DFT results

When Ge-doped monoclinic Hf₀.₅Zr₀.₅O₂ (P21/c) with 6.25% of cation sites substituted (epitaxially strained to the (001) plane of the polar phase at -2% biaxial strain, in its own lowest-energy orientation, single Hf₁₅Zr₁₅Ge₂O₆₄ SQS) is calculated with r2SCAN (remark: not checked against measurements), the shortest edge length of the pseudo-cubic unit cell is 4.928 Å, the median of the three pseudocubic lattice parameters is 5.196 Å and the longest pseudocubic axis is 5.366 Å.
When tetragonal Hf₀.₅Zr₀.₅O₂:Ce (P42/nmc, Ce at 6.25% of cations) (stress-free, Hf₁₅Zr₁₅Ce₂O₆₄ SQS supercell, one configuration) is calculated with r2SCAN, the shortest edge length of the pseudo-cubic unit cell is 5.097 Å, the median of the three pseudocubic lattice parameters is 5.101 Å and the longest pseudocubic axis is 5.232 Å.
We ran r2SCAN on vacancy-compensated In-doped HfO₂ (monoclinic, P21/c) with 6.25% In on cation sites and 1.56% vacancies on O sites (epitaxially strained to the (111) plane of the polar phase at 0% biaxial strain, in its own lowest-energy orientation, single Hf₃₀In₂O₆₃ SQS) (remark: not checked against measurements) and found that its shortest edge length of the pseudo-cubic unit cell is 5.063 Å, its median of the three pseudocubic lattice parameters is 5.179 Å and its longest pseudocubic axis is 5.410 Å.
We ran PBEsol on antipolar Pbca ZrO₂ co-doped with 12.5% La on the cation sublattice and 6.25% F on the anion sublattice (stress-free, Zr₂₈La₄O₆₀F₄ SQS supercell, one configuration) (remark: not checked against measurements) and found that its shortest edge length of the pseudo-cubic unit cell is 5.119 Å, its median of the three pseudocubic lattice parameters is 5.173 Å and its longest pseudocubic axis is 5.304 Å.
We ran PBEsol on t-phase (P42/nmc) HfO₂ with Y and Ce dopants on 6.25% and 3.12% of the cation sites and compensating vacancies on 1.56% of the O sublattice (stress-free, Hf₂₉Y₂CeO₆₃ SQS supercell, one configuration) and found that its shortest edge length of the pseudo-cubic unit cell is 5.083 Å, its median of the three pseudocubic lattice parameters is 5.098 Å and its longest pseudocubic axis is 5.152 Å.
When tetragonal ZrO₂:Ce (P42/nmc, Ce at 12.5% of cations) (stress-free, Zr₂₈Ce₄O₆₄ SQS supercell, one configuration) is calculated with r2SCAN, the shortest edge length of the pseudo-cubic unit cell is 5.137 Å, the median of the three pseudocubic lattice parameters is 5.139 Å and the longest pseudocubic axis is 5.260 Å.
We ran PBEsol on antipolar orthorhombic (Pbca) ZrO2 with Al on 6.25% of the cation sites and compensating vacancies on 1.56% of the O sites (clamped to the polar phase's (001) plane at -2% biaxial strain, in its own lowest orientation, one quasi-random Zr30Al2O63 cell) (remark: not checked against measurements) and found that its shortest edge length of the pseudo-cubic unit cell is 4.933 Å, its median of the three pseudocubic lattice parameters is 5.136 Å and its longest pseudocubic axis is 5.228 Å.
We ran r²SCAN+rVV10 on Si-doped polar orthorhombic Hf₀.₅Zr₀.₅O₂ (Pca2₁) with Si on 6.25% of cation sites (epitaxially strained to the (001) plane of the polar phase at 0% biaxial strain, in its own lowest-energy orientation, single Hf₁₅Zr₁₅Si₂O₆₄ SQS) (remark: not checked against measurements) and found that its shortest edge length of the pseudo-cubic unit cell is 5.023 Å, its median of the three pseudocubic lattice parameters is 5.030 Å and its longest pseudocubic axis is 5.294 Å.
When Al-doped antipolar orthorhombic Pbca Hf₀.₅Zr₀.₅O₂ with 6.25% Al on the cation sites and 1.56% charge-compensating O vacancies on the O sites (epitaxially strained to the (111) plane of the polar phase at 0% biaxial strain, in its own lowest-energy orientation, single Hf₁₅Zr₁₅Al₂O₆₃ SQS) is calculated with r²SCAN+rVV10 (remark: not checked against measurements), the shortest edge length of the pseudo-cubic unit cell is 4.992 Å, the median of the three pseudocubic lattice parameters is 5.056 Å and the longest pseudocubic axis is 5.219 Å.
When tetragonal HfO₂ (P42/nmc) (on a (001) polar-phase template at -3% epitaxial strain, each phase in its own minimum-energy orientation) is calculated with LDA (remark: not checked against measurements), the shortest edge length of the pseudo-cubic unit cell is 4.828 Å, the median of the three pseudocubic lattice parameters is 5.027 Å and the longest pseudocubic axis is 5.149 Å.
We ran r²SCAN+rVV10 on tin-doped Hf₀.₅Zr₀.₅O₂, antipolar orthorhombic phase (Pbca), dopant concentration 6.25% of cation sites (stress-free, Hf₁₅Zr₁₅Sn₂O₆₄ SQS supercell, one configuration) (remark: not checked against measurements) and found that its shortest edge length of the pseudo-cubic unit cell is 5.011 Å, its median of the three pseudocubic lattice parameters is 5.065 Å and its longest pseudocubic axis is 5.236 Å.
We ran r²SCAN+rVV10 on Ce-doped monoclinic Hf₀.₅Zr₀.₅O₂ (P21/c) with 12.5% of cation sites substituted (epitaxially strained to the (111) plane of the polar phase at +2% biaxial strain, in its own lowest-energy orientation, single Hf₁₄Zr₁₄Ce₄O₆₄ SQS) (remark: not checked against measurements) and found that its shortest edge length of the pseudo-cubic unit cell is 5.021 Å, its median of the three pseudocubic lattice parameters is 5.156 Å and its longest pseudocubic axis is 5.363 Å.
We ran PBEsol on polar orthorhombic Hf₀.₅Zr₀.₅O₂ (space group 29) with cation-site Gd at 6.25% and compensating O vacancies on 1.56% of the O sublattice (epitaxially strained to the (001) plane of the polar phase at +3% biaxial strain, in its own lowest-energy orientation, single Hf₁₅Zr₁₅Gd₂O₆₃ SQS) (remark: not checked against measurements) and found that its shortest edge length of the pseudo-cubic unit cell is 4.962 Å, its median of the three pseudocubic lattice parameters is 5.204 Å and its longest pseudocubic axis is 5.417 Å.
When vacancy-compensated Ba-doped HfO₂ (monoclinic, P21/c) with 3.12% Ba on cation sites and 1.56% vacancies on O sites (epitaxially strained to the (111) plane of the polar phase at +2% biaxial strain, in its own lowest-energy orientation, single Hf₃₁BaO₆₃ SQS) is calculated with r²SCAN+rVV10 (remark: not checked against measurements), the shortest edge length of the pseudo-cubic unit cell is 4.946 Å, the median of the three pseudocubic lattice parameters is 5.119 Å and the longest pseudocubic axis is 5.310 Å.
When vacancy-compensated Ba-doped Hf₀.₅Zr₀.₅O₂ (monoclinic, P21/c) with 3.12% Ba on cation sites and 1.56% vacancies on O sites (epitaxially strained to the (001) plane of the polar phase at -3% biaxial strain, in its own lowest-energy orientation, single Zr₁₆Hf₁₅BaO₆₃ SQS) is calculated with LDA (remark: not checked against measurements), the shortest edge length of the pseudo-cubic unit cell is 4.849 Å, the median of the three pseudocubic lattice parameters is 5.061 Å and the longest pseudocubic axis is 5.357 Å.
When P21/c ZrO₂ with 12.5% Ce on the cation sublattice in a layered arrangement that sequentially fills neighboring cation planes normal to the polar-phase a axis (Zr₂₈Ce₄O₆₄ periodic cell, no epitaxial constraint, relaxed lattice) is calculated with r2SCAN, the shortest edge length of the pseudo-cubic unit cell is 5.210 Å, the median of the three pseudocubic lattice parameters is 5.262 Å and the longest pseudocubic axis is 5.372 Å.